DFT results

ZnRuO₄ (space group #13) by r2SCAN meta-GGA -> Ru quadrupolar coupling constant CQ (absolute value) 108 MHz, highest ν_NQR(Ru) 32.4 MHz